## (100) tetragonal Cu2CdSiS4 surface (space group I-42m), 8.1 Å thick film
PET-MAD-S 1.6 (machine-learned potential) results
surface energy σ: 0.94 J m-2

## (110) tetragonal Zr5Ru4Cu surface (space group P4/mmm), 9.1 Å thick film
MACE-MPA-0 (machine-learned potential) results
surface energy σ: 1.70 J m-2

## (110) tetragonal La5Ag3 surface (space group P4/mmm), 13.3 Å thick film
DFT (PBEsol) results
surface energy σ: 0.85 J m-2

## CaPtPdIn (space group F-43m), (110) surface, 7.1 Å film
r2SCAN-L results
remark: doubtful: it includes the strain energy of another functional's geometry
surface energy σ: 0.72 J m-2

## HPN2 (space group P212121), (100) surface, 9.3 Å film
DFT-LDA results
remark: doubtful: it includes the strain energy of another functional's geometry
surface energy σ: 2.20 J m-2

## (001) tetragonal MgNi4As2 surface (space group P4_2/mnm), 9.1 Å thick film
r2SCAN+rVV10 results
surface energy σ: 1.76 J m-2

## (101) tetragonal EuCo2P2 surface (space group I4/mmm), 10.6 Å thick film
DFT (PBEsol) results
surface energy σ: 1.47 J m-2

## (110) cubic MgMnRhPt surface (space group F-43m), 4.3 Å thick film
HSE06 hybrid DFT results
remark: doubtful: it includes the strain energy of another functional's geometry
surface energy σ: 1.70 J m-2

## (110) tetragonal NiCu4 surface (space group I4/m), 4.0 Å thick film
DFT (PBEsol) results
surface energy σ: 2.08 J m-2

## NbRu4CuAl4 (space group Amm2), (010) surface, 4.2 Å film
HSE06 hybrid DFT results
remark: doubtful: it includes the strain energy of another functional's geometry
surface energy σ: 2.37 J m-2

## (100) tetragonal BaLaAu4 surface (space group I-4m2), 6.3 Å thick film
DFT (PBEsol) results
remark: doubtful: the cell's symmetry or starting geometry may have kept it from a lower structure
surface energy σ: 0.87 J m-2

## (110) cubic NiAlGe surface (space group F-43m), 3.9 Å thick film
MACE-MPA-0 (machine-learned potential) results
surface energy σ: 1.22 J m-2

## (100) monoclinic CrP2 surface (space group C2/m), 7.1 Å thick film
r2SCAN meta-GGA results
surface energy σ: 1.53 J m-2

## (11-20) trigonal Li3AcBi2 surface (space group P-3m1), 9.5 Å thick film
r2SCAN+SOC results
remark: doubtful: it includes the strain energy of another functional's geometry
surface energy σ: 0.64 J m-2

## (001) monoclinic Y2Zr2N3 surface (space group C2/m), 5.5 Å thick film
DFT (PBEsol) results
surface energy σ: 1.91 J m-2

## (010) monoclinic Sc3TeSe surface (space group P2_1/m), 3.9 Å thick film
DFT-LDA results
remark: doubtful: it includes the strain energy of another functional's geometry
surface energy σ: 1.10 J m-2

## Hf4ZnInC2 (space group P-6m2), (11-20) surface, 6.5 Å film
DFT (PBEsol) results
surface energy σ: 2.22 J m-2

## (010) orthorhombic Bi3InTe6 surface (space group Cmc2_1), 7.6 Å thick film
DFT-LDA results
remark: doubtful: it includes the strain energy of another functional's geometry
surface energy σ: 0.29 J m-2

## (100) tetragonal ScGeO surface (space group P4/nmm), 5.5 Å thick film
mBEEF results
remark: doubtful: it includes the strain energy of another functional's geometry
surface energy σ: 1.11 J m-2

## (100) tetragonal TiPtPdAu surface (space group I-4m2), 3.9 Å thick film
r2SCAN+SOC results
remark: doubtful: it includes the strain energy of another functional's geometry
surface energy σ: 1.87 J m-2

## (110) tetragonal Nb8Ir surface (space group I4/mmm), 6.8 Å thick film
PET-OMAD-S (machine-learned potential) results
surface energy σ: 2.46 J m-2

## (110) tetragonal NiCuAl2 surface (space group P4/mmm), 6.1 Å thick film
LDA (VWN) results
remark: doubtful: it includes the strain energy of another functional's geometry
surface energy σ: 1.61 J m-2

## (11-20) rhombohedral PbHfO3 surface (space group R-3), 11.0 Å thick film
r2SCAN meta-GGA results
surface energy σ: 0.82 J m-2

## (101) tetragonal WPtAu surface (space group P4/nmm), 8.1 Å thick film
r2SCAN+rVV10 results
remark: doubtful: it includes the strain energy of another functional's geometry
surface energy σ: 2.28 J m-2

## (100) tetragonal La2Y2Ge2O surface (space group I4/mmm), 9.1 Å thick film
r2SCAN meta-GGA results
surface energy σ: 1.04 J m-2

## KNa2P (space group Pmmn), (010) surface, 16.0 Å film
HSE12 results
remark: doubtful: it includes the strain energy of another functional's geometry
surface energy σ: 0.32 J m-2

## (110) tetragonal Ti4TaAl5 surface (space group P4/mmm), 5.9 Å thick film
r2SCAN meta-GGA results
surface energy σ: 1.91 J m-2

## (010) monoclinic Sc2MnFeCGe2 surface (space group Cm), 3.7 Å thick film
PET-OMat-S (machine-learned potential) results
surface energy σ: 1.71 J m-2

## (010) orthorhombic RbAu2PSe4 surface (space group I222), 12.0 Å thick film
TM results
remark: doubtful: it includes the strain energy of another functional's geometry
surface energy σ: 0.15 J m-2

## (110) tetragonal TiTa2NbC4 surface (space group P4mm), 4.4 Å thick film
DFT (PBEsol) results
surface energy σ: 2.00 J m-2

## (110) monoclinic Mg2Cr2O7 surface (space group C2/m), 4.9 Å thick film
DFT-LDA results
remark: doubtful: it includes the strain energy of another functional's geometry
surface energy σ: 1.00 J m-2

## (10-11) hexagonal TaB2 surface, 16.6 Å thick film
HSE06 hybrid DFT results
remark: doubtful: it includes the strain energy of another functional's geometry
surface energy σ: 1.61 J m-2